Calculated properties

| Formula | Method | Result |
|---|---|---|
| CdF2(111) with an YCu5(0001) overlayer | r2SCAN+rVV10 | shortest distance across 2.12 Å; interface dipole -0.411 eV |
| K2Te(110) with an Au(110) overlayer, coincidence cell 2 | r2SCAN+rVV10 | shortest distance across 2.78 Å; interface dipole 2.02 eV |
| SrO(100) with a CoSi2(110) overlayer, coincidence cell 2 | r2SCAN+rVV10 | shortest distance across 2.01 Å; interface dipole 2.46 eV |
| rhombohedral CuAlO2(01-12) with a WC(10-10) overlayer | r2SCAN+rVV10 | shortest distance across 2.10 Å; interface dipole 0.704 eV |
| Im-3m W(100) on R-3c TeO3(12-32) | r2SCAN+rVV10 | shortest distance across 1.78 Å; interface dipole -2.33 eV |
| CdBr2(0001) [4H polytype] with an Ag(100) overlayer | r2SCAN+rVV10 | shortest distance across 3.07 Å; interface dipole 0.251 eV |
| GaP(110) with a TiIr3(110) overlayer | r2SCAN+rVV10 | shortest distance across 2.19 Å; interface dipole -0.0178 eV |
| cubic C(110) with a LaGa2(10-11) overlayer, coincidence cell 2 | r2SCAN+rVV10 | shortest distance across 2.02 Å |